B2Co4Nb (space group Cmmm), spin polarization neglected by GGA-PBEsol → V/N 9.6 Å^3/atom
TlGaSTe (space group P3m1), +2% biaxial strain in the (0001) plane by r2SCAN+D3(BJ) → V/N 29.6 Å^3/atom